r²SCAN gives an In atom (bonded to 6 O; 2.58 Å from the defect) at interstitial H (charge -1; as a hydroxyl; nearest metals Zn at 2.4 Å, In at 2.6 Å, In at 2.9 Å, In at 3.0 Å and In at 3.0 Å) in amorphous ternary oxide containing indium and zinc in a mole ratio of 5 to 1 (remark: such values missed their lab check, which had only other elements; a learned potential made the glass; the structure isn't a minimum in HSE06; it may ionize in a larger cell; metals trap two of the electrons, and in HSE06 such forms are almost never as stable as charge +1; includes a lasting rearrangement of the glass) a quadrupole coupling C_Q of ¹¹⁵In of 193 MHz and a field-gradient asymmetry η of 0.78.
r2SCAN+rVV10 gives a Br atom (bonded to Si, and to Ru of the surface; one of 3 alike) of intact adsorbed SiBr4 on Ru(0001), with a quarter layer of O in hcp hollows (2×2) (coverage 0.99 per nm²) (remark: at best metastable, as a reacted form is lower) a bond length Br-Si of 2.43 Å, a bond length Br-Ru (to the surface) of 2.78 Å and a height above the adsorbate-free surface's top heavy atom of 1.5 Å.
PBEsol gives a 3-atom Nb cluster on Si(111), with one H on each top Si atom (lowest form found, including any reaction with the surface) (remark: the same calculation in r2SCAN+rVV10 missed its lab check; it reacts with the surface, and a lower structure may well be missing) a binding energy per atom against isolated adatoms (positive if bound) of 1.18 eV.
harmonic transition-state theory on RPBE//rev-vdW-DF2 predicts that the reaction C2H5* + O* → C2H4* + OH* on Rh(100) (remark: a lower path, on which other bonds change too, may exist) has a log10 of the forward rate constant in s⁻¹ (200 °C, per site at unit coverages) of 4.9, a log10 of the forward rate constant in s⁻¹ (300 °C, per site at unit coverages) of 6.2, a log10 of the forward rate constant in s⁻¹ (400 °C, per site at unit coverages) of 7.1 and a log10 of the backward rate constant in s⁻¹ (300 °C, per site at unit coverages) of 2.8.